Calculations on a vacant As site in NbO(AsO₄) (space group P4/n) with r2SCAN with HSE06 band edges (remark: further charges may be stable) yield a zero-phonon line (ZPL) for hole capture at q = -1 of 2.67 eV, a Franck–Condon relaxation energy on hole trapping by the -1 charge state of 1.52 eV, a luminescence band maximum for radiative capture of a hole by the defect with charge -1 of 1.15 eV and a photoluminescence linewidth at room temperature for recombination of a valence-band hole with the defect in charge state -1 of 0.70 eV.

With r2SCAN+rVV10 with HSE06 band edges, we obtain for Mg on Al's site in Sr2TbAlSe5 (space group Cmc21) a zero-phonon line energy E_ZPL for capture of an electron by the defect with charge 0 of 1.90 eV, a Franck–Condon shift for electron capture at charge 0 of 0.85 eV, an avg. phonon energy (e⁻ capture at q = 0) of 18 meV, a Huang–Rhys factor (lower bound) for electron capture in the 0 charge state of 46.3, a classical barrier for nonradiative electron capture in the 0 charge state of 0.32 eV and an E_em (radiative e⁻ capture, initial charge 0) of 1.05 eV.

With r2SCAN+rVV10 with HSE06 band edges, we obtain for a vacant B site in BaB₂Se₄ (space group Cc) (at (0.31, 0.14, 0.59), Wyckoff 4a) a zero-phonon line energy E_ZPL for capture of an electron by the defect with charge -2 of 0.49 eV, a Franck–Condon shift for electron capture at charge -2 of 0.70 eV, an avg. phonon energy (e⁻ capture at q = -2) of 27 meV and a classical barrier for nonradiative electron capture in the -2 charge state of 0.02 eV.

Calculations on a Sn-on-Zn antisite in kesterite CZTSe (space group I4̄) with HSE06 (remark: further charges may be stable) yield a zero-phonon line (ZPL) for hole capture at q = +1 of 0.56 eV, a Franck–Condon relaxation energy on hole trapping by the +1 charge state of 0.32 eV, an avg. phonon energy (h⁺ capture at q = +1) of 20 meV, a lower limit on the Huang–Rhys factor for hole capture by a center of charge +1 of 16.4 and a ΔE_b (classical, nonradiative hole capture, q = +1) of 0.04 eV.

Calculations on Li at the Ca position in calcium thiogallate (space group Fddd) (8b site (0.12, 0.12, 0.62)) with r2SCAN with HSE06 band edges (remark: further charges may be stable) yield a zero-phonon line energy E_ZPL for capture of an electron by the defect with charge 0 of 3.37 eV, a Franck–Condon shift for electron capture at charge 0 of 0.51 eV, an avg. phonon energy (e⁻ capture at q = 0) of 29 meV, a Huang–Rhys factor (lower bound) for electron capture in the 0 charge state of 17.9, a classical barrier for nonradiative electron capture in the 0 charge state of 3.99 eV and an E_em (radiative e⁻ capture, initial charge 0) of 2.86 eV.

With r2SCAN with HSE06 band edges, we obtain for a vacant O site in SrBe₃O₄ (space group P6̄2c) (2d site at (2/3, 1/3, 0.25)) (remark: further charges may be stable) a zero-phonon line (ZPL) for hole capture at q = +1 of 3.33 eV, a Franck–Condon relaxation energy on hole trapping by the +1 charge state of 1.44 eV, an avg. phonon energy (h⁺ capture at q = +1) of 82 meV, a lower limit on the Huang–Rhys factor for hole capture by a center of charge +1 of 17.5, a ΔE_b (classical, nonradiative hole capture, q = +1) of 0.62 eV and a luminescence band maximum for radiative capture of a hole by the defect with charge +1 of 1.88 eV.

With r2SCAN with HSE06 band edges, we obtain for Ca on Al's site in Ca3Al2P4 (space group C2/c) (remark: further charges may be stable) a zero-phonon line energy E_ZPL for capture of an electron by the defect with charge 0 of 1.77 eV, a Franck–Condon shift for electron capture at charge 0 of 0.53 eV, an avg. phonon energy (e⁻ capture at q = 0) of 30 meV, a Huang–Rhys factor (lower bound) for electron capture in the 0 charge state of 17.6, a classical barrier for nonradiative electron capture in the 0 charge state of 0.72 eV and an E_em (radiative e⁻ capture, initial charge 0) of 1.24 eV.

Calculations on Si at the Al position in Cu₂AlBSe₄ (space group I4̄) with r2SCAN with HSE06 band edges yield a zero-phonon line (ZPL) for hole capture at q = -1 of 1.48 eV, a Franck–Condon relaxation energy on hole trapping by the -1 charge state of 0.35 eV, a luminescence band maximum for radiative capture of a hole by the defect with charge -1 of 1.13 eV and a photoluminescence linewidth at room temperature for recombination of a valence-band hole with the defect in charge state -1 of 0.33 eV.

With r2SCAN with HSE06 band edges, we obtain for Sb on Ga's site in zinc-blende GaAs (space group F-43m) a zero-phonon line energy E_ZPL for capture of an electron by the defect with charge +2 of 0.73 eV, a Franck–Condon shift for electron capture at charge +2 of 0.22 eV, an avg. phonon energy (e⁻ capture at q = +2) of 24 meV, a Huang–Rhys factor (lower bound) for electron capture in the +2 charge state of 9.3, a classical barrier for nonradiative electron capture in the +2 charge state of 0.30 eV and an E_em (radiative e⁻ capture, initial charge +2) of 0.51 eV.

Calculations on a vacant La site in La₂NBr₂F (space group Ibam) with r2SCAN with HSE06 band edges (remark: further charges may be stable) yield a zero-phonon line energy E_ZPL for capture of an electron by the defect with charge +2 of 1.92 eV, a Franck–Condon shift for electron capture at charge +2 of 0.95 eV, an avg. phonon energy (e⁻ capture at q = +2) of 92 meV, a classical barrier for nonradiative electron capture in the +2 charge state of 0.25 eV, an E_em (radiative e⁻ capture, initial charge +2) of 0.97 eV and a FWHM at room temperature of the luminescence from electron capture by a centre of charge +2 of 0.72 eV.

Calculations on Mn on Mg's site in diopside (CaMgSi2O6) (space group C2/c) with r2SCAN with HSE06 band edges yield a zero-phonon line energy E_ZPL for capture of an electron by the defect with charge +1 of 4.08 eV, a Franck–Condon shift for electron capture at charge +1 of 1.41 eV, an avg. phonon energy (e⁻ capture at q = +1) of 84 meV, a Huang–Rhys factor (lower bound) for electron capture in the +1 charge state of 16.8, a classical barrier for nonradiative electron capture in the +1 charge state of 1.26 eV and an E_em (radiative e⁻ capture, initial charge +1) of 2.67 eV.

With r2SCAN with HSE06 band edges, we obtain for a vacant O site in SrHg₂O₂Cl₂ (space group P2₁/c) (4e (0.15, 0.68, 0.73)) (remark: further charges may be stable) a zero-phonon line (ZPL) for hole capture at q = +1 of 1.79 eV and a Franck–Condon relaxation energy on hole trapping by the +1 charge state of 1.63 eV.